Calculated properties

- ordered InTe$_{0.5}$S$_{2.5}$ (P3m1): r2SCAN+rVV10 computed minimum direct energy gap 0.84 eV
- NaBaTaReO$_{6}$ (P4$_{2}$/mmc): HSE06 computed minimum direct energy gap 2.50 eV, density 8.17 g/cc, decomposition energy (negative if stable) 22 meV per atom
- LaFeSnO$_{5}$ (P4/nmm): r2SCAN+U+rVV10 computed minimum direct energy gap 1.31 eV
- Ca2CoFe2N3 (C2/m): r2SCAN computed minimum direct energy gap 0.59 eV
- Ca$_{2}$SCl$_{2}$ (R$\bar{3}$m): HSE06 computed minimum direct energy gap 5.43 eV
- B$_{2}$N$_{2}$Se (P1): HSE06 computed minimum direct energy gap 2.86 eV
- ScAlTiO$_{5}$ (Pnma): r2SCAN computed minimum direct energy gap 3.94 eV
- MgTiWO6 (P3): HSE06 computed minimum direct energy gap 4.28 eV, computed SOC-corrected band gap 4.11 eV